Formula	Space group	System	Functional	Remark	Result
amorphous 4:1:1 indium-gallium-zinc oxide	-	Zn atom (bonded to 4 O; 3.00 Å from the defect) at an O vacancy holding one H (charge +1; as H on metal; the missing O was bonded to 3 In and 1 Ga; nearest metals In at 2.1 Å, Ga at 2.2 Å, In at 2.3 Å, In at 2.7 Å and Zn at 3.0 Å)	LAK on r²SCAN geometries	such values missed their lab check; a learned potential made the glass	QCC C_Q for Zn-67 25.9 MHz
α-cristobalite SiO2(101) surface with 4.9 single silanol groups per nm²	-	C atom (bonded to H, 2 C and Mg; one of 8 alike) of intact adsorbed Mg(EtCp)2, coverage 0.61 × 10¹⁴ cm⁻²	HSE06 ΔSCF on r²SCAN+rVV10 geometries	not checked against measurements	core-level C 1s binding-energy shift (relative to C bonded to H, 2 C and Mg in gaseous Mg(EtCp)2, 1.42, 1.42 and 2.32 Å from its heavy neighbours) -0.96 eV
atomic Cl on the H-terminated Si(110) surface, with every outermost Si atom capped by one H	-	coverage of 0.80 × 10¹⁴ cm⁻²	ωB97M-V//r²SCAN+rVV10	not checked against measurements; a bond of the surface opens	adsorption energy, negative when adsorption is favourable -1.56 eV; adsorption energy E_ads, with ½ E(Cl2) as the adsorbate reference -0.31 eV
amorphous InGaZnO4 (cooled at 3 K/ps)	-	O atom (of a hydroxyl; neighbours Zn at 2.07 Å (which has 4 O), In at 2.22 Å (6 O), In at 2.29 Å (6 O); H at 0.975 Å; 0.97 Å from the defect) at interstitial H (charge -1; as a hydroxyl; nearest metals Zn at 2.3 Å, Zn at 2.5 Å, In at 2.6 Å, In at 2.6 Å and Ga at 3.0 Å)	r2SCAN meta-GGA	such values missed their lab check; a learned potential made the glass; it may ionize in a larger cell; metals trap two of the electrons, and in HSE06 such forms are almost never as stable as charge +1	¹⁷O quadrupole coupling C_Q (eQV_zz/h) -5.55 MHz; electric-field-gradient (EFG) asymmetry η 0.35
wurtzite AlN	P63mc	interstitial C, charge +4, atom: C with 3 N at 1.38 Å and 3 Al at 2.20 Å, part of the defect	HSE06 ΔSCF on r²SCAN geometries	such values missed their lab check	C 1s core-level binding energy shift relative to substitutional C on the N site in charge state -1 11.34 eV
reaction Mo((CH3)3CN)2(N(CH3)2)2* + O* → Mo(CH3C(CH2)(CH3)N)((CH3)3CN)(N(CH3)2)2* + OH* on Mo(110) precovered with 4.6 O per nm²	-	periodic surface cell of 1.75 square nanometres	r²SCAN+rVV10//rev-vdW-DF2	the same calculation in rev-vdW-DF2 missed its lab check on clean surfaces' barriers	ETS − EIS, with the reactants adsorbed separately as the initial state 1.96 eV
TiO2 (anatase, 8 f.u.) with 1 of the Ti sites occupied by Ba and 1 of the O sites vacant	-	lowest-energy ordering found, mechanically free, monoclinic Cm, ideal anatase axes chosen so that a ≤ b	DFT-LDA	the same calculation in PBEsol on the r2SCAN+rVV10 structure missed its lab check; the anatase cell is probably only metastable; the anatase cell is partly reconstructed; functionals give different space groups	high-frequency dielectric constant along a 6.17; electronic dielectric constant ε∞ along b 5.33; high-frequency dielectric constant along c 5.45
Ge monovacancy in free-standing puckered GeS monolayer	-	-	r²SCAN+rVV10	not checked against measurements	formation energy when neutral (from diamond-structure Ge) 1.06 eV; E_form of the neutral defect, Ge-rich 1.06 eV; E_form of the neutral defect, S-rich 0.74 eV